Computed values

Q: What does HSE06-D3(BJ)//r²SCAN+rVV10 with a ωB97M-V cluster correction give for the etch step (*Si)2(*SiCl)SiCl + H2O(g) → (*Si)2SiCl(OH) + *SiHCl (H2O breaking the Si-Si dimer bond) on Si(100)(2×1) with two Cl atoms per dimer (one on each Si) (A_cell = 1.18 nm²) (remark: not checked against measurements)?
A: The adsorption energy before reaction (negative if bound) is -0.13 eV and the reaction energy (from the separated reactants to the product) is -0.32 eV.

Task: estimate the r²SCAN+rVV10 result for an O atom (in C2H2F3O2; bonded to C, and to 3 Ru of the surface) of reacted CF3COOH (turned into C2H2F3O2 (with H from the slab, on Ru)) on Ru(0001) surface with a monolayer of hydrogen adsorbed at fcc hollow sites (adsorbed at a surface density of 0.99 × 10¹⁴ per cm²) (remark: other products may be lower).
Answer: bond length O-C 1.41 Å, shortest bond length O-Ru (to the surface) 2.15 Å, longest bond length O-Ru (to the surface) 2.19 Å and height above the adsorbate-free surface's top heavy atom 1.6 Å

Task: estimate the HSE06 on r²SCAN geometries result for an O atom (bonded to 2 In and 1 Ga; 3.27 Å from the defect) at interstitial H (charge +1; as a hydroxyl; nearest metals Ga at 2.5 Å, In at 2.6 Å, In at 2.6 Å, In at 2.9 Å and In at 2.9 Å) in amorphous In-Ga oxide (In:Ga = 1:2) (remark: such values missed their lab check; a learned potential made the glass; includes a lasting rearrangement of the glass).
Answer: quadrupole coupling C_Q of ¹⁷O 5.54 MHz

Task: estimate the HISS result for interstitial O in amorphous Ga-Zn-O with an Ga/Zn atomic ratio of 2/1 (at a site where it rests at charge 0 as a peroxide ion, with O bonded to Zn at 1.94 Å, Ga at 2.20 Å, and O bonded to Ga at 1.90 Å, Zn at 2.00 Å) (remark: a learned potential made the glass; not checked against measurements, and a related check on crystals missed; one site in one model).
Answer: transition level below conduction band (0/-2) 1.61 eV and transition level above valence band (0/-2) 2.62 eV